Computed values

r2SCAN+rVV10 run on K2TlGdI6 (space group C2) (remark: without LO-TO splitting) finished: highest zone-center phonon frequency = 130 cm-1
r²SCAN run on GdNpTe4 (space group P4mm) finished: density = 8.30 g/cm³, energy above competing phases = 23 meV/atom, cohesive energy = 4.22 eV/atom, states at Fermi level = 0.19 per eV per atom
r²SCAN run on CrB-type YGe (space group Cmcm), (101) surface finished: work function = 3.66 eV
GGA-PBEsol run on CaScPd2 (space group P4/mmm) finished: phonon-limited resistivity at 300 K along the best direction = 8.53 μΩ cm, ratio of the highest to the lowest resistivity by direction = 1.04, phonon-limited resistivity at 77 K by Ziman's formula = 1.71 μΩ cm, rise of the phonon-limited resistivity with temperature at 300 K = 0.350 % per K, Drude lifetime of the electrons at 300 K = 18.3 fs, plasma energy in PBEsol = 5.53 eV